At the rev-vdW-DF2 level, Ga substituting for Al (site 2 of 2) in La9Al3N2 (P-3m1) (1 in 6) shows an average DOS within approximately ±0.4 eV of the Fermi level of 0.831 states/eV per atom. At the HSE12s level, TiAl5 (C2/m) shows an average DOS within approximately ±0.4 eV of the Fermi level of 0.479 states/eV per atom. According to OFR2, a silver dopant on a copper site (Ag(Cu)) in Ti3Cu2Al (P4/mmm) (on 1 of 8 sublattice sites) has an average DOS within approximately ±0.4 eV of the Fermi level of 1.059 states/eV per atom. According to r2SCAN, Zr substituting for Y (site 2 of 3) in Y5Ge2O12 (C2/m) (1 in 10) has an average DOS within approximately ±0.4 eV of the Fermi level of 0.568 states/eV per atom. According to PBEsol, NbMoSi2C4 (P3m1) has an average DOS within approximately ±0.4 eV of the Fermi level of 0.463 states/eV per atom. According to rev-vdW-DF2, a gallium dopant on a germanium site (Ga(Ge)) in PdGeSe4 (P-1) (on 1 of 6 sublattice sites) has an average DOS within approximately ±0.4 eV of the Fermi level of 0.409 states/eV per atom. At the r²SCAN+SOC level, a neutral vacant palladium site (Va(Pd)) (site 1 of 4) in Ca3Pd8Au (Cm) (36-atom supercell) shows an average DOS within approximately ±0.4 eV of the Fermi level of 0.548 states/eV per atom. According to r²SCAN+SOC, In3GaN2As2 (Cmm2) has an average DOS within approximately ±0.4 eV of the Fermi level of 0.125 states/eV per atom. At the PBEsol level, Y2Cu4AlGe3 (C222) shows an average DOS within approximately ±0.4 eV of the Fermi level of 0.315 states/eV per atom. According to r2SCAN, CaRh2GaSi (P4/nmm) has an average DOS within approximately ±0.4 eV of the Fermi level of 0.358 states/eV per atom. According to PBEsol, HfTi3Pt6Ni6 (Fmm2) (remark: doubtful: the average over energy may be far from the value at the Fermi level itself, and can even change the other way) has an average DOS within approximately ±0.4 eV of the Fermi level of 0.541 states/eV per atom. At the vdW-DF-cx level, TiNi3Si4 (Pmc21) shows an average DOS within approximately ±0.4 eV of the Fermi level of 0.445 states/eV per atom.